Simulation summary

Formula & Space group & System & Method & Formation enthalpy [eV atom⁻¹] \\
\hline
CeNb6Ru3 & C2/m & - & r²SCAN & -0.2 \\
SnCoNaO4 & P-6 & without spin polarization & r²SCAN & -1.6 \\
VMn2Cl6 & R-3 & - & PBE & -1.2 \\
zinc indium sulfide & I-42d & - & PBE & -0.6 \\